First-principles data

rhombohedral Bi1 Ga2 Sb1 (R3m, no. 160), point defect V_Bi^{0}, 28-atom host supercell | PBE | mean density of states in a window of roughly ±0.4 eV centred on EF 0.229 states/eV per atom
rhombohedral C1 Hf1 N1 Zr1 (R3m, no. 160), point defect O_N, 25% O substitution | PBEsol | mean density of states in a window of roughly ±0.4 eV centred on EF 0.246 states/eV per atom
Hf6NiSb2 (P-62m), Bi substituting for Sb, 16.7% Bi | PBEsol | mean density of states in a window of roughly ±0.4 eV centred on EF 0.624 states/eV per atom
trigonal N2 Ti1 W1 (P-3m1, no. 164), point defect V_W^{0}, 36-atom host supercell | PBEsol | mean density of states in a window of roughly ±0.4 eV centred on EF 0.365 states/eV per atom
rock-salt ZrN (Fm-3m, no. 225), point defect O_N, site fraction 1/27 | PBEsol | mean density of states in a window of roughly ±0.4 eV centred on EF 0.315 states/eV per atom
hcp Os | revPBE | mean density of states in a window of roughly ±0.4 eV centred on EF 0.606 states/eV per atom
orthorhombic Co1 Ni4 Si10 (Immm, no. 71) | r²SCAN | mean density of states in a window of roughly ±0.4 eV centred on EF 0.178 states/eV per atom
orthorhombic C1 Ge1 Re2 Y1 (Cmcm, no. 63) | PBEsol | mean density of states in a window of roughly ±0.4 eV centred on EF 0.531 states/eV per atom
hexagonal Mo1 N2 Ta1 (P-6m2, no. 187), point defect Nb_Ta, site fraction 1/9 | revPBE | mean density of states in a window of roughly ±0.4 eV centred on EF 0.428 states/eV per atom
hexagonal Al3 N8 V3 (P-6, no. 174), point defect C_N (next to 3 V), 12.5% C substitution | PBE (remark: doubtful: the average over energy may be far from the value at the Fermi level itself, and can even change the other way) | mean density of states in a window of roughly ±0.4 eV centred on EF 0.161 states/eV per atom
tetragonal Al6 Cu1 Rh1 (P4/mmm, no. 123) | PBE (remark: doubtful) | mean density of states in a window of roughly ±0.4 eV centred on EF 0.402 states/eV per atom
delta-HfN | WC | mean density of states in a window of roughly ±0.4 eV centred on EF 0.298 states/eV per atom
W (Im-3m), Mo substituting for W, 1 in 32 | BLYP | mean density of states in a window of roughly ±0.4 eV centred on EF 0.494 states/eV per atom
orthorhombic ordered W0.125Mo0.875N (Pmm2, no. 25), point defect Sn_Mo (site 3 of 5), site fraction 1/14 | PBEsol | mean density of states in a window of roughly ±0.4 eV centred on EF 0.400 states/eV per atom
tetragonal Ag1 Cu1 Sn1 (I4/mmm, no. 139) | revTPSS | mean density of states in a window of roughly ±0.4 eV centred on EF 0.330 states/eV per atom
monoclinic As4 Sb1 (C2/m, no. 12), point defect Si_Sb, site fraction 1/6 | PBEsol | mean density of states in a window of roughly ±0.4 eV centred on EF 0.173 states/eV per atom
WNbSe3Te (P3m1) | optB88-vdW | mean density of states in a window of roughly ±0.4 eV centred on EF 0.456 states/eV per atom
monoclinic Pd1 Pt1 Si2 (P21/m, no. 11), point defect In_Si (site 1 of 2), -3% biaxial strain in the (010) plane (indexed on the ordered cell), 1 in 16 | PBEsol | mean density of states in a window of roughly ±0.4 eV centred on EF 0.219 states/eV per atom
Al8C3Si3 (P-1), neutral Al vacancy (site 1 of 4), 28-atom cell | PBEsol+D3 | mean density of states in a window of roughly ±0.4 eV centred on EF 0.216 states/eV per atom
monoclinic Ba2 Hg3 O14 Pd7 (C2/m, no. 12), point defect Hg_i^{0}, 26-atom host supercell | PW91 | mean density of states in a window of roughly ±0.4 eV centred on EF 0.302 states/eV per atom
orthorhombic C1 N3 Nb2 V2 (Imm2, no. 44), point defect Nb_V^{0}, 32-atom host supercell | PBE (remark: doubtful) | mean density of states in a window of roughly ±0.4 eV centred on EF 0.423 states/eV per atom
B2 NiAl (Pm-3m, no. 221), point defect Sn_Al, site fraction 1/16 | r²SCAN | mean density of states in a window of roughly ±0.4 eV centred on EF 0.403 states/eV per atom
ordered Sn0.5Si0.5STe0.5Se0.5, 2D form | vdW-DF-C09 | mean density of states in a window of roughly ±0.4 eV centred on EF 0.196 states/eV per atom
S2 Ta1, point defect Nb_Ta in a sheet, 8.33% Nb substitution | PBEsol | mean density of states in a window of roughly ±0.4 eV centred on EF 0.435 states/eV per atom
hexagonal Te4 Ti1 W1 (P-6m2, no. 187) | LDA (remark: doubtful: the average over energy may be far from the value at the Fermi level itself, and can even change the other way) | mean density of states in a window of roughly ±0.4 eV centred on EF 0.454 states/eV per atom
rhombohedral ordered Si0.5Ge0.25Sn0.25 (R3m, no. 160), point defect Ga_Sn, site fraction 1/7 | r²SCAN | mean density of states in a window of roughly ±0.4 eV centred on EF 0.109 states/eV per atom
trigonal Al3 Cu1 Pt1 (P-3m1, no. 164), point defect Pb_Al (next to 6 Al, 1 Cu and 4 Pt), site fraction 1/18 | PBE | mean density of states in a window of roughly ±0.4 eV centred on EF 0.233 states/eV per atom
tetragonal C3 Hf1 Nb1 Ta1 (I4mm, no. 107), point defect Ta_Hf^{0}, 30-atom host supercell | r²SCAN | mean density of states in a window of roughly ±0.4 eV centred on EF 0.306 states/eV per atom
monoclinic C1 Hf2 N1 (P2/m, no. 10), point defect H_N (site 1 of 2), site fraction 1/6 | LDA | mean density of states in a window of roughly ±0.4 eV centred on EF 0.225 states/eV per atom
cubic As4 Sc3 Th1 (Pm-3m, no. 221), point defect Sn_As (next to 6 Sc), 25% Sn substitution | PBEsol | mean density of states in a window of roughly ±0.4 eV centred on EF 0.314 states/eV per atom
rhombohedral C1 Ge1 Si1 Sn1 (R3m, no. 160) | PBE | mean density of states in a window of roughly ±0.4 eV centred on EF 0.068 states/eV per atom
hexagonal Nb1 Se4 W1 (P-6m2, no. 187), point defect Sc_W, site fraction 1/4 | PBE+D3(BJ) (remark: doubtful) | mean density of states in a window of roughly ±0.4 eV centred on EF 0.638 states/eV per atom